| compound | symmetry | system | theory | remark | result |
|---|---|---|---|---|---|
| H transfer from adsorbed CH3CH2OH to adsorbed acac, giving Hacac* + CH3CH2O*, on Ru(0001) | - | Hacac: acetylacetone (enol), acac: acetylacetonate | r2SCAN+rVV10//rev-vdW-DF2 | not checked against measurements | reaction energy with each species adsorbed separately -0.16 eV |
| InGaZnO4 (amorphous) | - | Zn atom (neighbours O at 2.09, 2.11, 2.11 and 2.28 Å; H at 1.61 Å; nearest metal Zn at 2.75 Å; 1.61 Å from the defect) at interstitial H (charge -1; as H on metal; nearest metals Zn at 1.6 Å, Zn at 1.8 Å, In at 2.7 Å, In at 2.7 Å and Zn at 3.2 Å) | HSE06 ΔSCF on r2SCAN geometries | not checked against measurements; a learned potential made the glass; usually not the lowest form at this charge; includes a lasting rearrangement of the glass; without the cell's charged background, about 0.2 eV higher per unit of positive charge | Zn 2p XPS binding energy shift vs. the mean over Zn atoms in the defect-free film 0.10 eV |
| cubic iridium | Fm-3m, No. 225 | substitutional Sb dopant | PBEsol + defect scattering theory | - | dρ_0/dc (c → 0) 4.23 μΩ cm per at.% |
| gas-phase reaction Al(CH2CHCH2)Cl2 → Al(CH2CHCH2)Cl + Cl | - | - | ωB97M-V//PBE0-D3(BJ) | not checked against measurements | ΔHr(T = 298 K) 490.7 kJ mol⁻¹ |
| gaseous AgCl | - | name: silver monochloride | ωB97M-V without VV10//ωB97X-D3(BJ) | not checked against measurements | mean static electronic polarisability 6.02 Å³ |
| subsurface interstitial N under the Si-terminated TaSi2(10-12) surface | - | 1.0 N atoms/nm², most stable site 2.15 to 4.3 Å deep | rev-vdW-DF2 | - | ν_min(N) (lowest of 3 modes, fixed host) 343 cm^-1; frequency ν of the second stiffest of the three localized N modes with the host held fixed 365 cm^-1; vibrational wavenumber of N in the frozen host (highest of its three modes) 691 cm^-1 |
| Ga2O3 (amorphous) | - | O atom (bonded to 2 Ga; to 3 Ga without the defect; 3.13 Å from the defect) at an O vacancy (charge 0; the missing O was bonded to 3 Ga; nearest metals Ga at 1.6 Å, Ga at 1.6 Å, Ga at 1.9 Å, Ga at 3.4 Å and Ga at 3.5 Å) | DFT-r2SCAN | such values missed their lab check; a learned potential made the glass | ¹⁷O QCC (C_Q) -5.45 MHz; electric field gradient asymmetry parameter 0.38 |
| amorphous oxide with a metal composition of In:Ga:Zn = 2:3:1 | - | O atom (bonded to 1 In, 1 Ga and 2 Zn; 3.98 Å from the defect) at an O vacancy holding one H (charge -1; as H on metal; the missing O was bonded to 1 In and 2 Ga; nearest metals Ga at 2.0 Å, In at 2.1 Å, Ga at 2.2 Å, Ga at 2.6 Å and Ga at 3.4 Å) | DFT-r2SCAN | such values missed their lab check; a learned potential made the glass; it may ionize in a larger cell; metals trap two of the electrons, and in HSE06 such forms are almost never as stable as charge +1; the sign means little, as η is near 1 | ¹⁷O QCC (C_Q) 3.00 MHz; electric field gradient asymmetry parameter 0.98 |
| gas-phase dissociation ZrCl(OMe) → Zr(OMe) + Cl | - | - | PBE0-D3(BJ)//ωB97X-D3(BJ) | not checked against measurements; a ground state's spin is unsure | dissociation energy at 0 K 5.32 eV |
| TiN(111), with a full layer of O in the places of the next N, and H on one O in three | - | reaction O-H* + MoO2Cl2 → O-MoO2Cl* + HCl (first ligand exchange), 0.93 nm² cell | transition-state theory on RPBE//r2SCAN+rVV10 | r2SCAN+rVV10 missed its lab check on barriers; the path was followed in a higher electronic state | log10 of the reaction rate per free site in s⁻¹ from the gas at 1 Torr and 200 °C -8.7; log10 of the reaction rate per free site in s⁻¹ from the gas at 1 Torr and 300 °C -7.0; log10 of the reaction rate per free site in s⁻¹ from the gas at 1 Torr and 400 °C -5.9 |
| the aqueous oxidation of the In-P bond of In(OH)2(H2O)-PH2 (a cluster model of InP) by HO2⁻ | - | 3 further explicit waters, etchant at 1 mol/L, multistep oxidation | ωB97M-V/SMD//B3LYP-D4 | this method missed its lab check; includes the metal's uptake of water; the metal may hold too few waters | ΔG(TS4) vs. separated reactants (In–P cleavage, 25 °C) -318.1 kJ mol⁻¹; ΔGPC relative to isolated reactants (T = 25 °C) -342.3 kJ mol⁻¹ |
| surface decomposition of SiBr3N(CH3)2* to SiBr2N(CH3)2* + Br* on the Si termination of tetragonal-phase MoSi2(112) | - | - | RPBE//rev-vdW-DF2 | - | apparent activation energy relative to the gas-phase reactant 1.08 eV |
| the gas-phase dissociative electron attachment e⁻ + WCl4Br → WCl3Br⁻ + Cl | - | - | PBE0-D3(BJ)//ωB97X-D3(BJ) | not checked against measurements | thermochemical threshold at 0 K 0.61 eV |
| Si0.5Ge0.5(100) with Si–OH and Ge–H on every dimer, alternating between the two sides of the row | - | etch step (*Ge)(*GeH)(*Si)Si(OH) + H2O(g) → (*Ge)(*Si)Si(OH)2 + *GeH2 (H2O breaking the Si-Ge dimer bond), Si site, nearest neighbors before the step: O 1.66 Å, Si 2.36 Å, Ge 2.40 Å, Ge 2.46 Å, bond broken: 2.46 Å, cell area: 1.22 nm² | HSE06-D3(BJ)//r2SCAN+rVV10 with a ωB97M-V cluster correction | not checked against measurements; one random arrangement of the alloy | reactant adsorption energy (negative if bound) -0.62 eV; ΔE (separated reactants → product) -1.08 eV |
| gas-phase dissociative ionization e⁻ + HfCl3(SMe) → HfCl3 + SMe⁺ + 2 e⁻ | - | - | PBE0-D3(BJ)//ωB97X-D3(BJ) | not checked against measurements | thermochemical threshold at 0 K 12.93 eV |
| O vacancy holding two H in amorphous In-Ga-Zn oxide (In:Ga:Zn = 1:3:2) | - | mean over sites, Fermi level at the conduction band minimum, against ½O2 and ½H2 | HISS | a learned potential made the glass; not checked against measurements | formation energy in charge state +2 4.42 eV; formation energy in charge state 0 4.30 eV |